DFT results

According to RPBE, ruthenium solute at the Σ9 (221)[1-10] coincidence-site-lattice symmetric tilt boundary in bcc molybdenum (1 solute atom per 0.89 nm²) (remark: the same calculation in r2SCAN missed its lab check) has a solute binding energy at the most stable site relative to a substitutional site in bulk Mo, negative if bound of -1.31 eV.
At the PBE0-D3(BJ)/SMD//B3LYP-D4 level, Si-Si scission by H2O(l) (Si model cluster: SiH(SiH3)F-SiH3) (microsolvated by 3 additional waters, in pure water, associative channel) (remark: this method missed its lab check; in ωB97M-V/SMD it lies below a neighboring minimum, so is no barrier from that side) shows a free energy of activation from the separated reactants to the first transition state at 25 °C (Si–O bond formation with 2 hydrogen transfers) of 60.1 kJ mol⁻¹.
At the optB88-vdW//rev-vdW-DF2 level, the surface reaction AlH3Cl(ads) + RhCl2(ads) → AlH2Cl(ads) + RhHCl2(ads) on Al/Rh-terminated RhAl(110) (remark: the same calculation in rev-vdW-DF2 missed its lab check; only an estimate, as no saddle converged; further bonds break past the saddle) shows an E_act vs. separately adsorbed reactants of 0.70 eV.
At the r2SCAN level, an O atom (bonded to 1 Ga and 2 Zn; 3.80 Å from the defect) at interstitial H (charge -1; as a hydroxyl; nearest metals In at 2.5 Å, Ga at 2.5 Å, Ga at 2.6 Å, Zn at 2.6 Å and In at 3.1 Å) in amorphous InGaZnO4 of low density (5.53 g/cm³) (remark: such values missed their lab check; a learned potential made the glass; metals trap two of the electrons, and in HSE06 such forms are almost never as stable as charge +1; includes a lasting rearrangement of the glass) shows an oxygen-17 quadrupolar coupling C_Q of 5.39 MHz and an asymmetry parameter of the nuclear quadrupole interaction of 0.27.
According to r2SCAN+rVV10, the reaction Hf(NMe2)4 → HfC8H24N4(H)* (in which the surface's O-H bond parts, with what it took from the surface in brackets; Hf(NMe2)4 = tetrakis(dimethylamido)hafnium) on amorphous HfO2 with 6.7 OH/nm² (cell footprint 1.19 nm²) (remark: not checked against measurements; one patch of a glass that a learned potential made) has an energy of the adsorbed products relative to the separated reactants of -3.04 eV.
According to r2SCAN, an O vacancy near the interface of amorphous Al2O3 on amorphous InGa3Zn2O8 (4.9 Å into the amorphous InGa3Zn2O8 from interface 1) (remark: one site in one model; one charge is only metastable; the glass itself may hold the carrier; a lower structure may be missing; the same calculation in HSE06 missed its lab check) has a (+2/+1) charge transition level above the VBM of amorphous InGa3Zn2O8 of 1.76 eV and a (+2/0) charge transition level above the VBM of amorphous InGa3Zn2O8 of 1.79 eV.
At the CCSD(T)//PBE0-D3(BJ) level, the gas-phase reaction Ge2H6 + NH3 → GeH2(GeH3)(NH2) + H2 (remark: not checked against measurements; the barrier from the reactants' complex may be much higher) shows a one-step activation enthalpy at 298 K relative to the separated reactants of 208.6 kJ mol⁻¹.
At the B2GP-PLYP-D3(BJ)//ωB97X-D3(BJ) level, gaseous RhOF2 (name: difluorooxorhodium) (remark: not checked against measurements) shows an ionisation energy (vertical) of 11.83 eV, a vertical electron affinity (VEA) of 2.23 eV and an adiabatic electron affinity of 3.01 eV.